DFT results

| Formula | System | Functional | Remark | Result |
|---|---|---|---|---|
| breaking of the Ge-Si bond in a cluster model of SiGe, Ge(SiH3)(OH)2-SiH3, on reaction with HF in the aqueous phase | cluster-continuum, 1 added explicit waters, etchant at 1 M, direct pathway without adduct intermediate | ωB97M-V/C-PCM//B3LYP-D4 | this method missed its lab check; ωB97M-V's barriers for Ge and SiGe are far above those from measured etch rates | Gibbs energy barrier at 25 °C (largest rise from the reactants or any minimum reached first) 194.1 kJ/mol; log10 of the Eyring rate per bond in s⁻¹ (25 °C, 1 mol/L of etchant) -21.2 |
| Zr-O bond-breaking step in the wet etch of Zr(OSiH3)2(OH)-OSiH3 (cluster model of Zr silicate) by aqueous HF with H3O⁺ | 3 extra explicit H2O, [preassociated etchant] = 1 M, via initial coordination of the entering group to the metal | r²SCAN-D4/SMD//B3LYP-D4 | this method missed its lab check; the metal has fewer neighbors than in many solids, so may react far more easily than its film; the metal may hold too few waters; ωB97M-V's barriers on metals are below measured ones; forms with a further bridge, which can be much lower, were left out | Gibbs energy barrier at 25 °C (largest rise from the reactants or any minimum reached first) 34.3 kJ/mol; log10 of the Eyring rate per bond in s⁻¹ (25 °C, 1 mol/L of preassociated etchant) 6.8 |
| aqueous cleavage of the Si-O bond of Si(C(CH3)3)(CH3)2-OSiH3 (a cluster model of a silylated oxide or low-k film) by F⁻ | adduct-free direct alternative to the lowest reaction path identified, at 1 M etchant with 3 more explicit waters | ωB97M-V/C-PCM//B3LYP-D4 | this method missed its lab check | Gibbs energy barrier at 25 °C (largest rise from the reactants or any minimum reached first) 120.1 kJ/mol |
| aqueous scission of the Si-Si bond in Si(OH)-Si by OH⁻ together with N(CH3)4⁺ at the corner of a 10-atom silicon cage terminated with H, a cluster model of Si (111) | 3 additional explicit water molecules, 1 M preassociated etchant, direct pathway without adduct formation | ωB97M-V/C-PCM//B3LYP-D4 | this method missed its lab check; a lower path may exist | Gibbs energy barrier at 25 °C (largest rise from the reactants or any minimum reached first) 63.7 kJ/mol; log10 of the Eyring rate per bond in s⁻¹ (25 °C, 1 mol/L of preassociated etchant) 1.6 |
| the aqueous cleavage of the Ga-O bond of GaF2(H2O)-OGa(OH)2(H2O) (a cluster model of Ga2O3) by HF | 3 further explicit waters, etchant at 1 mol/L, a path on which the metal first binds the new group | PBE0-D3(BJ)/SMD//B3LYP-D4 | this method missed its lab check; the metal has fewer neighbors than in many solids, so may react far more easily than its film; the metal may hold too few waters; ωB97M-V's barriers on metals are below measured ones; forms with a further bridge, which can be much lower, were left out | Gibbs energy barrier at 25 °C (largest rise from the reactants or any minimum reached first) 28.4 kJ/mol; log10 of the Eyring rate per bond in s⁻¹ (25 °C, 1 mol/L of etchant) 7.8 |
| the aqueous cleavage of the Ge-Ge bond of Ge(OH)F2-GeH3 (a cluster model of germanium) by water | 3 further explicit waters, in pure water, an alternative to the lowest path found, direct path with no adduct | LC-ωPBE-D3(BJ)/SMD//B3LYP-D4 | this method missed its lab check; ωB97M-V's barriers for Ge and SiGe are far above those from measured etch rates | Gibbs energy barrier at 25 °C (largest rise from the reactants or any minimum reached first) 190.5 kJ/mol |
| aqueous-phase oxidation of SiF3-CH2SiH3 at its Si-C bond by ethaneperoxoic acid (cluster model of either SiC or SiCO) | with 3 more explicit water molecules and 1 mol dm⁻³ etchant, oxidation in more than one step, not the most favourable route found | PBE0-D3(BJ)/SMD//B3LYP-D4 | this method missed its lab check | Gibbs energy barrier at 25 °C (largest rise from the reactants or any minimum reached first) 108.1 kJ/mol |
| HF-aided aqueous reaction of water with the SiO2 model cluster Si(OSiH3)3-OH that breaks the Si–O bond | extra explicit waters: 3, etchant: 1 M, mechanism: associative | LC-ωPBE-D3(BJ)/SMD//B3LYP-D4 | this method missed its lab check | Gibbs energy barrier at 25 °C (largest rise from the reactants or any minimum reached first) 82.9 kJ/mol; log10 of the Eyring rate per bond in s⁻¹ (25 °C, 1 mol/L of etchant) -1.7 |
| the aqueous cleavage of the Si-Si bond of Si(SiH3)2(OH)-SiH3 (a cluster model of silicon) by OH⁻ | 6 further explicit waters, etchant at 1 mol/L, associative path | ωB97M-V/SMD//B3LYP-D4 | this method missed its lab check | Gibbs energy barrier at 25 °C (largest rise from the reactants or any minimum reached first) 45.5 kJ/mol; log10 of the Eyring rate per bond in s⁻¹ (25 °C, 1 mol/L of etchant) 4.8; log10 of the second-order Eyring rate constant per bond in L mol⁻¹ s⁻¹ (25 °C, dilute limit) 8.2 |
| the aqueous cleavage of the Si-N bond of Si(NH2)2(OH)-N(SiH3)2 (a cluster model of silicon nitride) by HO2⁻ (keeping its O-O bond) | 3 further explicit waters, etchant at 1 mol/L, an alternative to the lowest path found, associative path | LC-ωPBE-D3(BJ)/SMD//B3LYP-D4 | this method missed its lab check; ωB97M-V's Si-N barriers are far below those from measured etch rates | Gibbs energy barrier at 25 °C (largest rise from the reactants or any minimum reached first) 59.3 kJ/mol |
| aqueous cleavage of the Si-O bond of Si(OH)3-OSO2OH (a cluster model of SiO2 in sulfuric acid) by water (helped by NH3) | with 3 extra explicit water molecules and 1 M etchant, via an associative route other than the lowest route identified | PBE0-D3(BJ)/SMD//B3LYP-D4 | this method missed its lab check | Gibbs energy barrier at 25 °C (largest rise from the reactants or any minimum reached first) 39.7 kJ/mol |
| Si-Si bond cleavage in SiH(SiH3)2-SiH3 (a cluster model of silicon) by OH⁻ in aqueous solution | extra explicit waters: 3, etchant: 1 M, mechanism: associative | LC-ωPBE-D3(BJ)/SMD//B3LYP-D4 | this method missed its lab check | Gibbs energy barrier at 25 °C (largest rise from the reactants or any minimum reached first) 75.2 kJ/mol; log10 of the Eyring rate per bond in s⁻¹ (25 °C, 1 mol/L of etchant) -0.4 |
| F⁻-induced Si–O bond scission of Si(OH)F2-OH in water | with 3 extra explicit water molecules and 1 M etchant, via an associative route other than the lowest route identified | PBE0-D3(BJ)/SMD//B3LYP-D4 | this method missed its lab check | Gibbs energy barrier at 25 °C (largest rise from the reactants or any minimum reached first) 76.8 kJ/mol |
| aqueous oxidation of the Si-Si bond of Si(BH3⁻)(SiH3)(OH)-SiH3 (a cluster model of silicon with boron) by peracetic acid | single-step oxidation in 1 M etchant, 3 extra water molecules treated explicitly | LC-ωPBE-D3(BJ)/SMD//B3LYP-D4 | this method missed its lab check | Gibbs energy barrier at 25 °C (largest rise from the reactants or any minimum reached first) 110.7 kJ/mol; log10 of the Eyring rate per bond in s⁻¹ (25 °C, 1 mol/L of etchant) -6.6 |
| aqueous cleavage of the Ti-N bond of Ti(OH)3-NHTi(OH)3 (a cluster model of the oxidised surface of a nitride of Ti) by oxalic acid | microsolvated by 3 extra waters, 1 mol/L etchant, metal binds the entering ligand first | r²SCAN-D4/SMD//B3LYP-D4 | this method missed its lab check; the metal has fewer neighbors than in many solids, so may react far more easily than its film; the metal may hold too few waters; ωB97M-V's barriers on metals are below measured ones; forms with a further bridge, which can be much lower, were left out | Gibbs energy barrier at 25 °C (largest rise from the reactants or any minimum reached first) 33.8 kJ/mol; log10 of the Eyring rate per bond in s⁻¹ (25 °C, 1 mol/L of etchant) 6.9 |
| breaking of the Ge-O bond in a cluster model of GeO, Ge(OH)-OGeOH, on reaction with HF2⁻ in the aqueous phase | extra explicit waters: 3, etchant: 1 M, mechanism: associative | LC-ωPBE-D3(BJ)/SMD//B3LYP-D4 | this method missed its lab check | Gibbs energy barrier at 25 °C (largest rise from the reactants or any minimum reached first, even off the path) 55.2 kJ/mol; log10 of the Eyring rate per bond in s⁻¹ (25 °C, 1 mol/L of etchant) 3.1 |